First-principles data

Calculations on InAl3Se2Te4 (Imm2) with DFT-HSE06 yield a theoretical energy gap of 0.0 eV.